DFT results

According to DFT-r2SCAN, MgAu3 (space group P6_3/mmc) has an Au 5d electron count per atom (filled states) of 9.8 and a centre of gravity of the occupied Au 5d states with respect to the Fermi energy of -4.69 eV.
According to DFT-r2SCAN, AgHf2(PO4)3 (space group R-3c) has an O 2p electron count per atom (filled states) of 5.0 and an occupied O 2p band centre relative to the VBM of -3.41 eV.
According to DFT-r2SCAN, Ca2Ni4CuGe3 (space group P-4m2) has a Ge 4p electron count per atom (filled states) of 3.4 and a centre of gravity of the occupied Ge 4p states with respect to the Fermi energy of -3.30 eV.
According to r2SCAN+rVV10, BaAu2SnBi (space group P2_1/m) has a Sn 5p electron count per atom (filled states) of 3.3, a centre of gravity of the occupied Sn 5p states with respect to the Fermi energy of -2.84 eV, a Bi 6s electron count per atom (filled states) of 1.9, a centre of gravity of the occupied Bi 6s states with respect to the Fermi energy of -10.97 eV, a Bi 6p electron count per atom (filled states) of 3.6 and a centre of gravity of the occupied Bi 6p states with respect to the Fermi energy of -2.99 eV.
According to DFT-r2SCAN, SrMg2PtSi (space group I4mm) has a Pt 5d electron count per atom (filled states) of 9.4, a centre of gravity of the occupied Pt 5d states with respect to the Fermi energy of -3.14 eV, a Si 3p electron count per atom (filled states) of 4.0 and a centre of gravity of the occupied Si 3p states with respect to the Fermi energy of -2.06 eV.
According to r2SCAN+rVV10, C5H3AgBrNO3S (space group C2/c) has a Br 4p electron count per atom (filled states) of 5.0 and an occupied Br 4p band centre relative to the VBM of -3.14 eV.
At the r2SCAN+rVV10 level, La4BiAsSe2 (space group P2/m) shows a La 5d electron count per atom (filled states) of 2.0, a La 4f electron count per atom (filled states) of 0.2, a centre of gravity of the occupied La 4f states with respect to the Fermi energy of -2.11 eV, a Bi 6s electron count per atom (filled states) of 1.5, a centre of gravity of the occupied Bi 6s states with respect to the Fermi energy of -10.84 eV and a Bi 6p electron count per atom (filled states) of 3.6.
At the DFT-r2SCAN level, MnCu5Ge2 (space group P4/mmm) shows a Ge 4p electron count per atom (filled states) of 3.4 and a centre of gravity of the occupied Ge 4p states with respect to the Fermi energy of -4.28 eV.
At the DFT-r2SCAN level, ScMg2Ag2 (space group Cmmm) shows a Sc 3d electron count per atom (filled states) of 2.0, a centre of gravity of the occupied Sc 3d states with respect to the Fermi energy of -1.83 eV, an Ag 4d electron count per atom (filled states) of 9.8 and a centre of gravity of the occupied Ag 4d states with respect to the Fermi energy of -5.42 eV.
According to DFT-r2SCAN, Mn3CoAs2 (space group P-4m2) has an As 4p electron count per atom (filled states) of 4.2 and a centre of gravity of the occupied As 4p states with respect to the Fermi energy of -4.70 eV.
According to r2SCAN+rVV10, Sr2Pd3Sb3 (space group Immm) has a Pd 4d electron count per atom (filled states) of 9.5, a centre of gravity of the occupied Pd 4d states with respect to the Fermi energy of -3.01 eV, a Sb 5s electron count per atom (filled states) of 1.6, a centre of gravity of the occupied Sb 5s states with respect to the Fermi energy of -9.75 eV, a Sb 5p electron count per atom (filled states) of 3.9 and a centre of gravity of the occupied Sb 5p states with respect to the Fermi energy of -3.11 eV.
At the DFT-r2SCAN level, Ca3Ag8In (space group R3m) shows an Ag 4d electron count per atom (filled states) of 9.9, a centre of gravity of the occupied Ag 4d states with respect to the Fermi energy of -4.99 eV, an In 5s electron count per atom (filled states) of 1.6, a centre of gravity of the occupied In 5s states with respect to the Fermi energy of -5.18 eV, an In 5p electron count per atom (filled states) of 3.0 and a centre of gravity of the occupied In 5p states with respect to the Fermi energy of -2.08 eV.
At the DFT-r2SCAN level, BaAc2Tl3 (space group P4/mmm) shows a Ba 5p electron count per atom (filled states) of 5.9, a centre of gravity of the occupied Ba 5p states with respect to the Fermi energy of -14.39 eV, an Ac 6d electron count per atom (filled states) of 2.1, a centre of gravity of the occupied Ac 6d states with respect to the Fermi energy of -2.33 eV, an Ac 5f electron count per atom (filled states) of 0.3 and a centre of gravity of the occupied Ac 5f states with respect to the Fermi energy of -2.49 eV.
At the r2SCAN+rVV10 level, Cs3CaGe2Br9 (space group P-3m1) shows a Cs 5p electron count per atom (filled states) of 6.0, an occupied Cs 5p band centre relative to the VBM of -7.79 eV, a Ge 4s electron count per atom (filled states) of 1.9, an occupied Ge 4s band centre relative to the VBM of -6.47 eV, a Ge 4p electron count per atom (filled states) of 1.7 and a Br 4p electron count per atom (filled states) of 5.6.
According to DFT-r2SCAN, Nb2Cr4Si5 (space group Ibam) has a Nb 4d electron count per atom (filled states) of 4.5, a centre of gravity of the occupied Nb 4d states with respect to the Fermi energy of -2.92 eV, a Cr 3d electron count per atom (filled states) of 5.3, a centre of gravity of the occupied Cr 3d states with respect to the Fermi energy of -2.33 eV, a Si 3p electron count per atom (filled states) of 2.8 and a centre of gravity of the occupied Si 3p states with respect to the Fermi energy of -4.33 eV.
At the r2SCAN+rVV10 level, BaCdGeS4 (space group Fdd2) shows a Ba 5p electron count per atom (filled states) of 6.0, an occupied Ba 5p band centre relative to the VBM of -11.43 eV, a Cd 4d electron count per atom (filled states) of 10, an occupied Cd 4d band centre relative to the VBM of -7.30 eV, a Ge 4s electron count per atom (filled states) of 1.2 and an occupied Ge 4s band centre relative to the VBM of -9.52 eV.
At the DFT-r2SCAN level, Zr3NbC2N2 (space group R-3m) shows a N 2p electron count per atom (filled states) of 4.2 and a centre of gravity of the occupied N 2p states with respect to the Fermi energy of -5.11 eV.
According to DFT-r2SCAN, La4AgIn12 (space group Im-3m) has an In 5s electron count per atom (filled states) of 1.1, a centre of gravity of the occupied In 5s states with respect to the Fermi energy of -5.42 eV, an In 5p electron count per atom (filled states) of 1.9 and a centre of gravity of the occupied In 5p states with respect to the Fermi energy of -2.76 eV.
At the r2SCAN+rVV10 level, Ca3MgBr6Cl2 (space group C2/m) shows a Br 4p electron count per atom (filled states) of 5.7, an occupied Br 4p band centre relative to the VBM of -1.34 eV, a Cl 3p electron count per atom (filled states) of 5.8 and an occupied Cl 3p band centre relative to the VBM of -1.93 eV.
At the DFT-r2SCAN level, CeMg12 (space group I4/mmm) shows a Ce 5d electron count per atom (filled states) of 3.1, a centre of gravity of the occupied Ce 5d states with respect to the Fermi energy of -1.18 eV, a Ce 4f electron count per atom (filled states) of 1.2 and a centre of gravity of the occupied Ce 4f states with respect to the Fermi energy of -0.68 eV.
According to DFT-r2SCAN, Mg2Pd5Pt4 (space group P-1) has a Pd 4d electron count per atom (filled states) of 9.4, a centre of gravity of the occupied Pd 4d states with respect to the Fermi energy of -2.60 eV, a Pt 5d electron count per atom (filled states) of 9.1 and a centre of gravity of the occupied Pt 5d states with respect to the Fermi energy of -3.13 eV.
According to DFT-r2SCAN, ZrNi4Ga (space group F-43m) has a Ga 4p electron count per atom (filled states) of 2.5 and a centre of gravity of the occupied Ga 4p states with respect to the Fermi energy of -3.99 eV.
According to DFT-r2SCAN, BaCuRuF7 (space group Cc) has a Ba 5p electron count per atom (filled states) of 6.0, an occupied Ba 5p band centre relative to the VBM of -11.79 eV, a Cu 3d electron count per atom (filled states) of 9.2, an occupied Cu 3d band centre relative to the VBM of -2.43 eV, a Ru 4d electron count per atom (filled states) of 6.0 and an occupied Ru 4d band centre relative to the VBM of -2.47 eV.
At the r2SCAN+rVV10 level, Cs2AgLaBr6 (space group Fm-3m) shows a Cs 5p electron count per atom (filled states) of 6.0, an occupied Cs 5p band centre relative to the VBM of -7.51 eV, an Ag 4d electron count per atom (filled states) of 9.9, an occupied Ag 4d band centre relative to the VBM of -1.96 eV, a La 5d electron count per atom (filled states) of 1.7 and a La 4f electron count per atom (filled states) of 0.2.